Simulation summary

Task: estimate the r²SCAN result for an O atom (bonded to 3 In at 2.04 to 2.13 Å) in a-InGaZnO (In:Ga:Zn = 3:1:2) (undefected host, quenched structure no. 6) (remark: such values missed their lab check; a learned potential made the glass).
Answer: ¹⁷O C_Q 6.08 MHz and ηQ 0.38

Q: What does LAK on r²SCAN geometries give for an O atom (bonded to 2 In, 1 Ga and 1 Zn at 1.86 to 2.23 Å) in amorphous InGaZnO4 with a low mass density of 5.53 g cm⁻³ (undefected host, quenched structure no. 4) (remark: such values missed their lab check; a learned potential made the glass)?
A: The ¹⁷O C_Q is -2.39 MHz.

Task: estimate the LAK on r²SCAN geometries result for an O atom (bonded to 1 Ga and 3 Zn at 1.81 to 2.05 Å) in amorphous In-Ga-Zn oxide (In:Ga:Zn = 1:1:4) (defect-free, quenched sample 2) (remark: such values missed their lab check; a learned potential made the glass).
Answer: ¹⁷O C_Q -1.65 MHz

Q: What does LAK on r²SCAN geometries give for an O atom (bonded to 2 In and 2 Zn; 2.62 Å from the defect) at an O vacancy (charge +2; the missing O was bonded to 2 In and 2 Zn; nearest metals Zn at 2.3 Å, In at 2.5 Å, In at 2.7 Å, Zn at 3.1 Å and Zn at 3.2 Å) in amorphous In-Zn oxide (In:Zn = 1:1) (remark: such values missed their lab check; a learned potential made the glass)?
A: The ¹⁷O C_Q is 2.93 MHz.

Q: What does HSE06 on r²SCAN geometries give for an O atom (of a hydroxyl; neighbours In at 2.20 Å (which has 5 O), In at 2.32 Å (4 O), In at 2.33 Å (6 O); H at 1.021 Å; 1.02 Å from the defect) at interstitial H (charge -1; as a hydroxyl; nearest metals In at 2.5 Å, In at 2.7 Å, Ga at 2.8 Å, In at 2.8 Å and In at 2.9 Å) in amorphous In-Ga-Zn oxide (In:Ga:Zn = 2:2:1) (remark: such values missed their lab check; a learned potential made the glass; metals trap two of the electrons, and in HSE06 such forms are almost never as stable as charge +1; the sign means little, as η is near 1)?
A: The ¹⁷O C_Q is 3.11 MHz and the ηQ is 0.90.

Q: What does r²SCAN give for an O atom (bonded to 3 In at 2.07 to 2.14 Å) in amorphous In2O3 (defect-free, quenched sample 3) (remark: such values missed their lab check; a learned potential made the glass)?
A: The ¹⁷O C_Q is 1.33 MHz and the ηQ is 0.71.

Task: estimate the LAK on r²SCAN geometries result for an O atom (bonded to 3 In at 2.04 to 2.13 Å) in a-InGaZnO (In:Ga:Zn = 4:2:3) (undefected host, quenched structure no. 5) (remark: such values missed their lab check; a learned potential made the glass).
Answer: ¹⁷O C_Q 4.70 MHz

Q: What does HSE06 on r²SCAN geometries give for an O atom (bonded to 2 In and 1 Ga; 3.75 Å from the defect) at interstitial H (charge -1; as a hydroxyl; nearest metals In at 2.6 Å, Ga at 2.8 Å, Ga at 2.8 Å, In at 2.9 Å and Ga at 3.0 Å) in amorphous In-Ga oxide (In:Ga = 3:1) (remark: such values missed their lab check; a learned potential made the glass; it may ionize in a larger cell; metals trap two of the electrons, and in HSE06 such forms are almost never as stable as charge +1)?
A: The ¹⁷O C_Q is 5.36 MHz.